Calculated properties

DFT (PBE) gives neutral Li_i in B4NP3 [No. 25] (32-atom cell) a maximum host-atom displacement of 0.107 Å.